DFT results

Q: What does ωB97X-D3(BJ) give for the gas-phase reaction Ru(dmbd)(CO)2 + cyclo[NHSiH2NHSiH2] → RuH(cyclo[NSiH2NHSiH2])(dmbd)(CO)2 (second reactant: a molecular model of a silazane ring of two Si; surface modeled: silicon nitride; dmbd: 2,3-dimethylbutadiene)?
A: The Ru partial charge in the first reactant (Hirshfeld scheme) is 0.30 e.

Task: estimate the r2SCAN+rVV10 result for calcium-doped ZrO₂, antipolar orthorhombic phase (Pbca), 3.12% of cation sites doped, 1.56% of oxygen sites vacant as compensation (clamped to the polar phase's (111) plane at 0% biaxial strain, in its own lowest orientation, one quasi-random Zr31CaO63 cell) (remark: not checked against measurements).
Answer: calculated energy band gap (counting any defect levels) 4.06 eV

Task: estimate the harmonic transition-state theory on rev-vdW-DF2 result for the RuO(C₂H₅)F₃* fragmentation step giving RuOF₃* + C₂H₅* on an Ru(0001) slab (remark: this method missed its lab check on barriers; further bonds break past the saddle).
Answer: log10 of the forward rate constant in s⁻¹ at 200 °C 7.2, log10 of the forward rate constant in s⁻¹ at 300 °C 8.3, log10 of the forward rate constant in s⁻¹ at 400 °C 9.0 and log10 of the reverse rate coefficient in s⁻¹ per surface site at 300 °C, for unit coverages of the reacting species 6.4

Q: What does r²SCAN give for a Zn atom (bonded to 4 O; 3.98 Å from the defect) at interstitial H (charge +1; as a hydroxyl; nearest metals Ga at 2.5 Å, In at 2.7 Å, Ga at 2.8 Å, Zn at 2.8 Å and In at 2.9 Å) in In-Ga-Zn oxide (amorphous, 2:2:1 metal atomic ratio) (remark: not checked against measurements; a learned potential made the glass; without the cell's charged background, about 0.2 eV higher per unit of positive charge; with the core hole its sign may differ)?
A: The Zn 1s binding energy shift without final-state effects, relative to the Zn average in the defect-free film is -0.29 eV and the initial-state chemical shift of the Zn 1s XPS binding energy from the same atom's defect-free value is 0.09 eV.

Q: What does r2SCAN ΔSCF give for an O atom (neighbours Ga at 1.82 Å (which has 5 O), Ga at 2.05 Å (4 O), In at 2.21 Å (4 O); 2.05 Å from the defect) at an O vacancy holding one H (charge -1; as H on metal; the missing O was bonded to 3 Ga; nearest metals Ga at 1.8 Å, Ga at 2.0 Å, Ga at 2.3 Å, In at 2.8 Å and Ga at 2.9 Å) in In-Ga-Zn oxide (amorphous, 1:4:1 metal atomic ratio) (remark: not checked against measurements; a learned potential made the glass; metals trap two of the electrons, and in HSE06 such forms are almost never as stable as charge +1; includes a lasting rearrangement of the glass; without the cell's charged background, about 0.2 eV higher per unit of positive charge)?
A: The ΔEB(O 1s) with respect to the pristine-film O average is -0.16 eV.

Q: What does ωB97M-V//ωB97X-D3(BJ) give for the gas-phase dissociative ionization e⁻ + Si(NH2)(NMe2)2 → Si(NMe2)2 + NH2⁺ + 2 e⁻ (remark: not checked against measurements)?
A: The thermodynamic threshold energy at 0 K is 13.50 eV.

Task: estimate the harmonic transition-state theory on optB88-vdW//rev-vdW-DF2 result for the reaction CH3CH2CH2CH3* → CH3CH2CH2CH2* + H* on Si-terminated CoSi2(111) (remark: the same calculation in rev-vdW-DF2 missed its lab check on barriers).
Answer: log10 of the forward rate constant in s⁻¹ at 200 °C -1.6, log10 of the forward rate constant in s⁻¹ at 300 °C 0.8, log10 of the forward rate constant in s⁻¹ at 400 °C 2.4, log10 of the reverse rate coefficient in s⁻¹ per surface site at 300 °C, for unit coverages of the reacting species 1.2 and common logarithm of the reaction probability per molecule striking the surface from the gas at 300 °C -11.1

Q: What does rev-vdW-DF2 give for the reaction Al(dmap)(CH3)2* → Al(dmap)(CH3)* + CH3* on Cu(111) (dmap: 1-dimethylamino-2-propoxide) (remark: this method puts whole depositions too far uphill)?
A: The reaction energy E_rxn, non-interacting separate adsorbates is 0.06 eV.

Task: estimate the r2SCAN+rVV10 result for the reaction AcOH → OAc* + H* (by O-H scission; AcOH = acetic acid) on bare Co(0001) surface (0.84 nm² cell).
Answer: dTS(O–H) of the bond cleaved in the reaction 1.31 Å, lower bound for the imaginary normal-mode frequency of the first-order saddle point 1210 cm^-1 and ΔZPE‡ relative to the separated reactants -0.19 eV

Q: What does optB86b-vdW on r2SCAN geometries give for Pt diffusing interstitially in WSi₂ (tungsten silicide) [I4/mmm] (remark: not checked against measurements; may not be converged with the cell's size)?
A: The solution energy at the highest saddle point, relative to bulk Pt is 7.36 eV.

Task: estimate the LAK with a full core hole on r2SCAN geometries result for an O atom (neighbours In at 2.03 Å (which has 5 O), In at 2.10 Å (6 O), In at 2.10 Å (6 O)) in amorphous ternary oxide containing indium and gallium in a mole ratio of 3 to 1 (defect-free, quenched sample 4, 1 eV broadening, energy scale calibrated to ZnO's measured peak) (remark: not checked against measurements; a learned potential made the glass).
Answer: O K-edge σ_abs at peak 1 of 2 0.79 Mb and oxygen K-edge photoabsorption cross section at peak 2 of 2 0.93 Mb

Task: estimate the r²SCAN result for N_O in amorphous In-Ga-Zn-O (In:Ga:Zn = 4:2:3) (at an O site originally bonded to Ga at 1.85 Å, In at 2.09 Å, In at 2.14 Å) (remark: a learned potential made the glass; not checked against measurements, and a related check on crystals missed; one site in one model; includes a lasting rearrangement of the glass).
Answer: (1+/1-) charge transition level above the VBM 0.52 eV